Calculated properties

compound  symmetry  experiment  functional  result
C12H8N6O2S2  P-1  -  HSE  calculated smallest direct gap 1.45 eV; calculated energy gap including spin-orbit interaction 1.43 eV
In6Sr2BaO12  P-6  -  HSE  calculated smallest direct gap 3.56 eV; calculated energy gap including spin-orbit interaction 3.46 eV
NpPb2KCl8  P2/m  -  HSE  calculated smallest direct gap 3.06 eV
K2CaCr2O8·2H2O  P-1  -  HSE  calculated smallest direct gap 4.52 eV; calculated energy gap including spin-orbit interaction 4.51 eV
SbNS  P2_1/c  -  r2SCAN+rVV10  calculated smallest direct gap 1.87 eV; calculated energy gap including spin-orbit interaction 1.39 eV
USc3K3Se8  R-3m  -  HSE  calculated smallest direct gap 2.08 eV
Ag6TlF12  R-3  -  HSE  calculated smallest direct gap 0.34 eV; calculated energy gap including spin-orbit interaction 0.33 eV
wurtzite-stannite SnHgAg2S4  -  band gap 1.32 eV (wurtzite-stannite)  HSE  calculated smallest direct gap 1.03 eV; calculated energy gap including spin-orbit interaction 1.02 eV; calculated smallest same-k valence-to-conduction gap with SOC 1.02 eV